1. intermetallic Ta₅Mo (No. 12): PET-OMat-S (machine-learned potential) formation energy -0.06 eV/atom
2. Mg₂Pb₃Se₃Te₂ (No. 44): r²SCAN formation energy -0.79 eV/atom
3. NbMoAs₂ (niobium molybdenum arsenide) (No. 7): optPBE-vdW formation energy -0.39 eV/atom
4. intermetallic IrZn₈ (No. 139): HSE (remark: doubtful: it includes the strain energy of another functional's geometry) formation energy -0.09 eV/atom
5. CsAgCl2 (P4/nmm): DFT-LDA formation energy -1.49 eV/atom
6. AgCdHgAlS4 (Ama2): r²SCAN formation energy -0.65 eV/atom
7. SrLa₂Ir₆Si₆ (strontium lanthanum iridium silicide) (No. 69): GGA-PBEsol (remark: doubtful: it relaxed to a cell whose proportions differ from the given one's by over 8%) formation energy -1.02 eV/atom
8. Nb₄WSi₃ (niobium tungsten silicide) (No. 140): MACE-MPA-0 (machine-learned potential) formation energy -0.63 eV/atom
9. Zr3NbN3 (Cmcm): r2SCAN+SOC (remark: doubtful: it includes the strain energy of another functional's geometry) formation energy -1.60 eV/atom
10. Au3InSb2 (Cmcm): optB88-vdW (remark: doubtful: it includes the strain energy of another functional's geometry) formation energy 0.01 eV/atom
11. Sb4Te3SeBr4 (P3m1): SCAN+rVV10 formation energy -0.47 eV/atom
12. La₂InGaO₆ (lanthanum indium gallium oxide) (No. 12): r²SCAN formation energy -2.90 eV/atom
13. Si₂CGe (No. 12): r2SCAN-L (remark: doubtful: it includes the strain energy of another functional's geometry) formation energy 0.39 eV/atom
14. Hf₂Ta₂NbC₅ (hafnium tantalum niobium carbide) (No. 139): r²SCAN formation energy -0.90 eV/atom
15. AgCd₂AlO₄ (silver cadmium aluminum oxide) (No. 121): DFT-LDA (remark: doubtful: it includes the strain energy of another functional's geometry) formation energy -1.55 eV/atom
16. cubic Y₂O₃: r2SCAN+rVV10 formation energy -3.94 eV/atom; vs measured: formation enthalpy = -1905 kJ/mol (cubic, 298 K)
17. Co2PtNi8 (C2/m): HSE (remark: doubtful: it includes the strain energy of another functional's geometry) formation energy -0.12 eV/atom
18. Te₂BiAsCl₂ (No. 8): rev-vdW-DF2 (remark: doubtful: it includes the strain energy of another functional's geometry) formation energy -0.57 eV/atom
19. intermetallic Y₅Zn (No. 123): GGA-PBEsol formation energy -0.10 eV/atom
20. SrHOBr (C2/m): GGA-PBEsol formation energy -2.11 eV/atom
21. MnAsSe₂S₂ (No. 2): MACE-MPA-0 (machine-learned potential) (remark: doubtful: it includes the strain energy of another functional's geometry) formation energy -0.28 eV/atom
22. InAl₄PSb₄ (No. 82): r²SCAN formation energy -0.33 eV/atom
23. Sn₅SiGe₈ (No. 8): MACE-MPA-0 (machine-learned potential) formation energy 0.06 eV/atom
24. Ba₂Ca₂Sn₂AsP₃ (No. 8): MACE-MPA-0 (machine-learned potential) formation energy -0.83 eV/atom